Q: What does r²SCAN give for Rh₄NbZr₅ in P4/mmm?
A: The interband imaginary permittivity ε″ at 0.5 eV is 90, the interband imaginary permittivity ε″ at 0.75 eV is 63, the interband imaginary permittivity ε″ at 1 eV is 42, the interband imaginary permittivity ε″ at 1.25 eV is 31, the interband imaginary permittivity ε″ at 1.5 eV is 26 and the interband imaginary permittivity ε″ at 2 eV is 16.

Task: estimate the r²SCAN result for Ag₂EuSi₂ in I4/mmm.
Answer: interband imaginary permittivity ε″ at 0.5 eV 103, interband imaginary permittivity ε″ at 0.75 eV 38, interband imaginary permittivity ε″ at 1 eV 17, interband imaginary permittivity ε″ at 1.25 eV 14, interband imaginary permittivity ε″ at 1.5 eV 11 and interband imaginary permittivity ε″ at 2 eV 13

Q: What does r²SCAN give for InY₂La in Immm?
A: The interband imaginary permittivity ε″ at 3 eV is 11 and the interband imaginary permittivity ε″ at 5 eV is 4.8.

Task: estimate the r²SCAN result for Sr2MgAg4In3 in P-4m2.
Answer: interband imaginary permittivity ε″ at 3 eV 5.3 and interband imaginary permittivity ε″ at 5 eV 3.9

Task: estimate the r²SCAN result for TaZrN in P4/nmm.
Answer: interband imaginary permittivity ε″ at 0.5 eV 44, interband imaginary permittivity ε″ at 0.75 eV 28, interband imaginary permittivity ε″ at 1 eV 25, interband imaginary permittivity ε″ at 1.25 eV 26, interband imaginary permittivity ε″ at 1.5 eV 23 and interband imaginary permittivity ε″ at 2 eV 17

Q: What does r²SCAN give for CaGa7 in C2/m?
A: The interband imaginary permittivity ε″ at 3 eV is 16 and the interband imaginary permittivity ε″ at 5 eV is 3.7.

Task: estimate the r²SCAN result for In₄PtRhSc₂ in Amm2.
Answer: interband imaginary permittivity ε″ at 0.5 eV 43, interband imaginary permittivity ε″ at 0.75 eV 34, interband imaginary permittivity ε″ at 1 eV 34, interband imaginary permittivity ε″ at 1.25 eV 26, interband imaginary permittivity ε″ at 1.5 eV 23 and interband imaginary permittivity ε″ at 2 eV 17

Q: What does r²SCAN give for CoThBN in P4/nmm?
A: The interband imaginary permittivity ε″ at 0.5 eV is 14, the interband imaginary permittivity ε″ at 0.75 eV is 13, the interband imaginary permittivity ε″ at 1 eV is 15, the interband imaginary permittivity ε″ at 1.25 eV is 13, the interband imaginary permittivity ε″ at 1.5 eV is 13 and the interband imaginary permittivity ε″ at 2 eV is 12.

Q: What does r²SCAN give for Ga₅InSrBa₄ in P-6m2?
A: The interband imaginary permittivity ε″ at 0.5 eV is 32, the interband imaginary permittivity ε″ at 0.75 eV is 24, the interband imaginary permittivity ε″ at 1 eV is 27, the interband imaginary permittivity ε″ at 1.25 eV is 28, the interband imaginary permittivity ε″ at 1.5 eV is 18 and the interband imaginary permittivity ε″ at 2 eV is 17.

Q: What does r²SCAN give for Al₃Au₂Y in C2/m?
A: The interband imaginary permittivity ε″ at 3 eV is 16 and the interband imaginary permittivity ε″ at 5 eV is 6.7.

Q: What does r²SCAN give for V₈C₃N₂ in C2/m?
A: The interband imaginary permittivity ε″ at 0.5 eV is 90, the interband imaginary permittivity ε″ at 0.75 eV is 44, the interband imaginary permittivity ε″ at 1 eV is 34, the interband imaginary permittivity ε″ at 1.25 eV is 32, the interband imaginary permittivity ε″ at 1.5 eV is 30 and the interband imaginary permittivity ε″ at 2 eV is 27.

Task: estimate the r²SCAN result for Ga₃PtSc₄ in Pmm2.
Answer: interband imaginary permittivity ε″ at 3 eV 11 and interband imaginary permittivity ε″ at 5 eV 9.4

Task: estimate the r²SCAN result for ZrAu3Zn2 in P-3m1.
Answer: interband imaginary permittivity ε″ at 3 eV 13 and interband imaginary permittivity ε″ at 5 eV 7.9

Task: estimate the r²SCAN result for IrIn6Ge2 in P-62m.
Answer: interband imaginary permittivity ε″ at 3 eV 17 and interband imaginary permittivity ε″ at 5 eV 4.9

Task: estimate the r²SCAN result for ZnIr₂Ti₃ in P4/mmm.
Answer: interband imaginary permittivity ε″ at 3 eV 15 and interband imaginary permittivity ε″ at 5 eV 13

Task: estimate the r²SCAN result for Bi₂Pd₄Ca in P4₂/mnm.
Answer: interband imaginary permittivity ε″ at 3 eV 8.2 and interband imaginary permittivity ε″ at 5 eV 5.0

Q: What does r²SCAN give for Al₂GaAuCa in I4mm?
A: The interband imaginary permittivity ε″ at 0.5 eV is 23, the interband imaginary permittivity ε″ at 0.75 eV is 14, the interband imaginary permittivity ε″ at 1 eV is 11, the interband imaginary permittivity ε″ at 1.25 eV is 16, the interband imaginary permittivity ε″ at 1.5 eV is 18 and the interband imaginary permittivity ε″ at 2 eV is 27.

Q: What does r²SCAN give for Ba2AuSn2 in C2/m?
A: The interband imaginary permittivity ε″ at 0.5 eV is 14, the interband imaginary permittivity ε″ at 0.75 eV is 16, the interband imaginary permittivity ε″ at 1 eV is 16, the interband imaginary permittivity ε″ at 1.25 eV is 14, the interband imaginary permittivity ε″ at 1.5 eV is 14 and the interband imaginary permittivity ε″ at 2 eV is 15.

Q: What does r²SCAN give for Ta₄SiC₂P in P-6m2?
A: The interband imaginary permittivity ε″ at 3 eV is 16 and the interband imaginary permittivity ε″ at 5 eV is 10.

Q: What does r²SCAN give for TaZr₃Sc₂N₆ in C2/m?
A: The interband imaginary permittivity ε″ at 0.5 eV is 107, the interband imaginary permittivity ε″ at 0.75 eV is 84, the interband imaginary permittivity ε″ at 1 eV is 25, the interband imaginary permittivity ε″ at 1.25 eV is 10, the interband imaginary permittivity ε″ at 1.5 eV is 5.2 and the interband imaginary permittivity ε″ at 2 eV is 1.9.

Q: What does r²SCAN+rVV10 give for RbAg4Br7 in Immm?
A: The interband imaginary permittivity ε″ at 3 eV is 0.17 and the interband imaginary permittivity ε″ at 5 eV is 2.6.

Q: What does r²SCAN give for Zn₃Hf₂Mg in P4/mmm?
A: The interband imaginary permittivity ε″ at 3 eV is 17 and the interband imaginary permittivity ε″ at 5 eV is 6.3.

Q: What does r²SCAN give for Sn₂Ni₂TiMg in R3m?
A: The interband imaginary permittivity ε″ at 0.5 eV is 47, the interband imaginary permittivity ε″ at 0.75 eV is 33, the interband imaginary permittivity ε″ at 1 eV is 19, the interband imaginary permittivity ε″ at 1.25 eV is 11, the interband imaginary permittivity ε″ at 1.5 eV is 13 and the interband imaginary permittivity ε″ at 2 eV is 21.

Task: estimate the r²SCAN result for Ga₅Cu in P2₁/m.
Answer: interband imaginary permittivity ε″ at 3 eV 17 and interband imaginary permittivity ε″ at 5 eV 4.4